Simulation summary

rock-salt scandium mononitride [Fm-3m], -2.25% (001) biaxial strain | DFT-PBE | ρ_calc 4.424 g/cm^3 | ⟨dNN⟩ 2.202 angstrom | minimum distance from N to its nearest neighbors 2.202 angstrom | d_max from N to its first coordination shell 2.281 angstrom | strain along the (001) plane normal 1.251 % [measured: unstrained ScN (cubic, Fm-3m): density 4.21 g/cm³ (theoretical density)]
GaB5N5P [P3m1] | PET-OMat-S (machine-learned potential) (remark: without LO-TO splitting) | highest optical phonon frequency at Γ 1205 cm⁻¹
Cr3N4V [Pmmm] | PET-OMat-S (machine-learned potential) (remark: not the ground state) | frequency of the lowest Γ-point optical mode (negative values denote imaginary frequencies) -89.07 cm⁻¹
zirconium germanate [P-421m] | WC | calculated band gap Eg 2.51 eV
GeO8Zr3 [Pmmm] | DFT-PBEsol (remark: doubtful) | electron effective mass 0.98 mₑ
AlBr6Cs2Cu [Fm-3m] | DFT-PBE | cell volume per atom 30.4 Å³/atom
SbInSeTe2 [R3m] | PET-OMAD-S (machine-learned potential) (remark: doubtful: it includes the strain energy of another functional's geometry) | ΔHf -0.25 eV/atom
ordered Al0.25Ga0.75N [P3m1], -2.25% [11-20] uniaxial strain | DFT-r2SCAN | directional harmonic mean hole mass ⟨1/mh*⟩⁻¹ 0.553 mₑ | E(ε) − E(0) 5.661 meV/atom | longitudinal stress in uniaxial tension (+) or compression (−) -7.369 GPa
GeSSe [P3m1] | rev-vdW-DF2 | cell volume per atom 21.4 Å³/atom
HfMg4S8Ti [P2221] | PBEsol+U | calculated band gap Eg 1.23 eV
BaCsI3 [Pnma], -1.5% [001] uniaxial strain | DFT-PBEsol | cell volume per atom 47.8 Å³/atom
C7Ta5W2 [R-3m] | DFT-PBE | bulk modulus 334 GPa
InGaAs2 [Cm], +1.6% uniaxial strain along [010] | DFT-PBEsol | d_max from As to its first coordination shell 2.638 angstrom | mean strain normal to the load axis -0.432 %
zinc-blende AlP [F-43m], -1% biaxial strain in the (001) plane | DFT-PBEsol | E(ε) − E(0) 1.641 meV/atom | direction-averaged in-plane stress σip (positive for tension) -1.299 GPa
copper indium telluride [C2/m], -1% (100) biaxial strain | DFT-PBE | d_max from In to its first coordination shell 3.071 angstrom | strain along the (100) plane normal 1.265 %
cubic barium tin oxide, -0.5% [111] uniaxial strain | CHGNet 0.3.0 (machine-learned potential) | frequency of the lowest Γ-point optical mode (negative values denote imaginary frequencies) 73.92 cm⁻¹